Computed values

Q: What does MACE-MPA-0 (machine-learned potential) give for NaSr₂O₆Cl [No. 225]?
A: The lowest zone-center optical phonon frequency (negative if imaginary) is -128.2 cm^-1.

Task: estimate the LDA result for the niobium phosphide NbP [No. 109].
Answer: lowest zone-center optical phonon frequency (negative if imaginary) 188.3 cm^-1

Task: estimate the PET-MAD-S 1.6 (machine-learned potential) result for the tin silicide SnSi₂ [No. 119] (+0.8% biaxial strain parallel to (110)).
Answer: lowest zone-center optical phonon frequency (negative if imaginary) 71.98 cm^-1

Q: What does PET-MAD-S 1.6 (machine-learned potential) give for A7 Sb (+1.5% uniaxial deformation along [112̄0], cell otherwise fixed)?
A: The lowest zone-center optical phonon frequency (negative if imaginary) is 117.1 cm^-1.

Q: What does SevenNet-l3i5+D3(BJ) (machine-learned potential) give for 3R-MoS₂ [No. 160] (+0.75% biaxial strain parallel to (0001))?
A: The lowest zone-center optical phonon frequency (negative if imaginary) is 248.3 cm^-1.

Task: estimate the MACE-MPA-0 (machine-learned potential) result for the barium carbide Ba₃C [No. 193].
Answer: lowest zone-center optical phonon frequency (negative if imaginary) 34.04 cm^-1

Q: What does GGA-PBEsol give for the lanthanum scandium bismuth oxide LaSc₂BiO₆ [No. 146]?
A: The lowest zone-center optical phonon frequency (negative if imaginary) is 95.15 cm^-1.

Task: estimate the r²SCAN result for SiO₂ [No. 152] (+2.4% biaxial strain parallel to (0001)).
Answer: lowest zone-center optical phonon frequency (negative if imaginary) 115.8 cm^-1, average high-frequency dielectric constant 2.331, directionally averaged long-wavelength refractive index 1.527 and ne − no 0.001
In the lab, unstrained SiO2 (quartz, P3121) shows a refractive index of 1.55 (rounded) and a size of the birefringence of 0.009 (approximate value). In the lab, unstrained SiO2 (α-quartz, P3121) shows an electronic permittivity of 2.4.

Task: estimate the SevenNet-0 (machine-learned potential) result for the hafnium titanium nitride HfTiN₂ [No. 164].
Answer: lowest zone-center optical phonon frequency (negative if imaginary) 88.93 cm^-1

Q: What does optB86b-vdW give for hcp Pt [P63/mmc]?
A: The lowest zone-center optical phonon frequency (negative if imaginary) is -25.15 cm^-1.

Task: estimate the SevenNet-l3i5+D3(BJ) (machine-learned potential) result for the yttrium scandium tantalum oxide YScTa₂O₈ [No. 3].
Answer: lowest zone-center optical phonon frequency (negative if imaginary) 95.92 cm^-1

Q: What does MACE-MPA-0 (machine-learned potential) give for W2MoSi6 [C222] (-0.75% biaxial strain in the (001) plane)?
A: The lowest zone-center optical phonon frequency (negative if imaginary) is 130.1 cm^-1.

Q: What does rigid-ion Morse (force field) give for MgZnAl4O8 [F-43m]?
A: The lowest zone-center optical phonon frequency (negative if imaginary) is 214.3 cm^-1.

Task: estimate the GGA-PBEsol result for pyrochlore Lu₂Zr₂O₇ [No. 227].
Answer: lowest zone-center optical phonon frequency (negative if imaginary) 14.13 cm^-1, average high-frequency dielectric constant 4.939, directionally averaged long-wavelength refractive index 2.222 and ne − no 0.000

Q: What does CHGNet 0.3.0 (machine-learned potential) give for CuPt-ordered InGaSb₂ [No. 160]?
A: The lowest zone-center optical phonon frequency (negative if imaginary) is 25.18 cm^-1.

Task: estimate the GGA-PBEsol result for B₂Al₃P₄As [No. 160].
Answer: lowest zone-center optical phonon frequency (negative if imaginary) 58.23 cm^-1